NaUO$_2$(BO$_3$) in P6$_3$/mmc was studied in r2SCAN, where its formation energy equals -2.8 eV/atom.

Within r2SCAN, TiCuAl in P63/mmc is found to have a formation energy of -0.3 eV/atom.

Within HSE06, beta-barium hexafluorozirconate is found to have a formation energy of -4.0 eV/atom.

Within r2SCAN, cesium hexafluoroniobate (CsNbF$_6$) in R$\bar{3}$ is found to have a formation energy of -3.4 eV/atom.

Within r2SCAN with spin-orbit coupling, TlZnF$_3$ (thallium zinc fluoride) in Pm$\bar{3}$m is found to have a spin splitting at the valence edge in r2SCAN of 0.000 meV, a Rashba coefficient of the valence edge in r2SCAN of 0.00 eV Å, a spin splitting at the conduction edge in r2SCAN of 0.000 meV, a Rashba coefficient of the conduction edge in r2SCAN of 0.00 eV Å and a valley splitting of the valence edge in r2SCAN of 0.000 meV.

Within PBE, Cs$_2$LiGdCl$_6$ (cesium lithium gadolinium chloride) in Fm$\bar{3}$m is found to have a formation energy of -2.2 eV/atom.

V2Sb in Pmmn was studied in r2SCAN, where its formation energy equals -0.2 eV/atom.

Within r2SCAN+rVV10, K$_3$P$_7$S$_{19}$ in P1 is found to have a lowest optical vibration at Γ of 37 cm⁻¹ and a highest vibration at Γ, without the longitudinal shift of 715 cm⁻¹.